Computed values

Task: estimate the r²SCAN+rVV10 result for AgBaTeF (space group P4/mmm).
Answer: average volume per atom 25.0 Å³/atom

Task: estimate the G0W0 from r²SCAN result for Ra2Ba2O7 (space group Pmma).
Answer: calculated G0W0 band gap 4.75 eV

Task: estimate the a fit to the RPA's screening (on r²SCAN's bands) result for AlNa3Te3 (space group Cmce).
Answer: range-separation parameter μ 1.06 Å⁻¹

Q: What does r²SCAN give for rhodium vanadate (space group I4_1md)?
A: The average volume per atom is 10.1 Å³/atom.

Task: estimate the GGA-PBEsol result for a (11-22)-oriented surface of WTaHf3Si3N (space group P-31m).
Answer: vacuum work function 4.06 eV

Q: What does r²SCAN give for Tl2SiO5 (space group C2/c)?
A: The modulus of rigidity (G) is 39 GPa and the modulus of elasticity in tension is 106 GPa.

Q: What does r²SCAN give for BaCsI3 (space group Pnma)?
A: The ΔH_f is -1.96 eV atom⁻¹.

As measured, HgTe (F-43m) has an ionisation energy of 5.5 eV (photoelectric threshold) and an electron affinity of 5.5 eV.
Task: estimate the HSE06, as a correction to r²SCAN+rVV10 result for the (10-10) surface of HgTe (space group P3221).
Answer: ionization energy (HSE06) 5.13 eV and electron affinity χ calculated with HSE06 4.25 eV